When Mg(0001) bonded to CaF2(111) is calculated with r2SCAN+rVV10 with HSE06 band edges, the electron Schottky barrier is 2.29 eV. We ran HSE on H_i at the Ti5Si3(0001)/Si(111) interface (areal density 1.95 × 10¹⁴ cm⁻²) (remark: the contact is strongly strained; an idealized interface; the same calculation in r2SCAN failed its lab check) and found that its energy of the interstitial configuration in the interior of silicon, measured from the primary interface site is 1.80 eV, its relative energy of the interface interstitial (main interface site as zero) is 0.00 eV and its ΔE (interstitial in Ti5Si3 interior minus main interface site) is -0.53 eV. When Nb(110) bonded to BaF2(110) is calculated with r2SCAN+rVV10 with HSE06 band edges, the electron Schottky barrier is 2.34 eV. We ran r²SCAN on Se in place of Si at the interface of NiSi(101) on Si(111) (1.95×10¹⁴ per cm²) (remark: an idealized interface; this method failed its lab check) and found that its E(Si site, interior of Si) − E(main interface site) is 2.61 eV, its energy change on moving the solute from the main interface site to a substitutional site in the 6th Si atomic layer is 2.55 eV, its ΔE (substituting for Si in Si atomic layer 3, relative to the main interface site) is 1.89 eV, its E(Si site, 1st atomic layer of Si) − E(main interface site) is 1.56 eV, its energy change on moving the impurity from the main interface site to the Si site in the first atomic layer of NiSi is 0.00 eV and its energy for Si-site substitution in the NiSi interior with respect to the main interfacial site is 2.41 eV.